Simulation summary

| Compound | Symmetry | Case | Theory | Remark | Result |
|---|---|---|---|---|---|
| ScGe2SbTe5 | P3m1 | +1% biaxial strain in the (0001) plane | PBEsol0 | - | calculated band gap 1.24 eV |
| lithium bismuthide | Fm-3m, no. 225 | at the lattice parameters of Li$_3$Zn | MACE-MPA-0 (machine-learned potential) | without LO-TO splitting | highest zone-center phonon 378 cm⁻¹ |
| VTi$_2$NbO$_8$ | Cm, no. 8 | - | DFT (r2SCAN) | - | volume 12.4 Å³ per atom |
| MgCdSSe | R3m, no. 160 | - | MACE-MPA-0+D3(BJ) (machine-learned potential) | - | volume 25.7 Å³ per atom |
| BiNa$_3$Se$_3$ | P2$_1$3, no. 198 | - | DFT-PBE | - | hole mass (harmonic mean over directions) 1.653 m_e |
| manganese phosphorus trisulfide | C2/m, no. 12 | biaxially strained by -1.6% in the (001) plane | rev-vdW-DF2 | - | volume 19.4 Å³ per atom |
| InAl5N6 | P3m1 | at 10 GPa | CHGNet 0.3.0+D3(BJ) (machine-learned potential) | - | volume 10.7 Å³ per atom |
| SnSi$_{11}$ | P-4m2, no. 115 | biaxially strained by +3% in the (001) plane | DFT-PBEsol | without LO-TO splitting | highest zone-center phonon 466 cm⁻¹ |
| Co$_2$Ru$_2$WTa | Imm2, no. 44 | - | DFT-PBEsol | - | density 14.15 g/cm³; mean distance to the nearest neighbour 2.519 Å; lattice constant a 4.747 Å; lattice constant b 4.957 Å; lattice constant c 6.829 Å; mean distance from the W site to its 16 nearest neighbours 2.873 Å |
| SiGe$_5$N$_8$ | Pm, no. 6 | - | PBE+D3 | - | calculated band gap 2.58 eV |
| ZnHgMgTe$_3$ | Imm2, no. 44 | - | PET-OMAD-S (machine-learned potential) | - | formation energy -0.44 eV per atom |
| Sn$_2$Ge$_3$Te$_5$ | C2/m, no. 12 | biaxially strained by +0.5% in the (001) plane | MACE-MPA-0 (machine-learned potential) | - | energy relative to the unstrained cell 0.352 meV/atom; mean in-plane stress, positive in tension 0.386 GPa |